Simulation summary

Calculations on the tin selenide Sn₂Se₃ in R-3m with HSE06 yield a calculated band gap E_g of 0.00 eV. With r²SCAN, we obtain for ScYGe₂O₇ in C2 (remark: without LO-TO splitting) a maximum zone-center phonon frequency (no LO-TO splitting) of 914 cm⁻¹. Calculations on TiIrPtAu in Pmmm (on the lattice of TiIrPtNi) with PBEsol yield a frequency of the lowest Γ-point optical mode (negative values denote imaginary frequencies) of 139.0 cm⁻¹. With LDA, we obtain for ordered Mg₀.₂Hg₀.₄Cd₀.₄S in Imm2 (remark: doubtful: it includes the strain energy of another functional's geometry) a ΔH_f of -0.65 eV atom⁻¹. With AM05, we obtain for TaNi2Al in P4/mmm a near-Fermi-level density of states (DOS, window half-width ≈ 0.2 eV) of 0.691 states/eV per atom. With rVV10, we obtain for orthorhombic Sb₂Se₃ in Pnma ((010) biaxial strain, ε = -2%) a frequency of the lowest Γ-point optical mode (negative values denote imaginary frequencies) of 14.45 cm⁻¹. With PBE0, we obtain for SrCaNI in P-3m1 a calculated band gap E_g of 3.75 eV. Calculations on Al₃Mo₃Nb₂TaTi₃ in Cmm2 with HSE06 yield a V/N of 16.3 Å3/atom.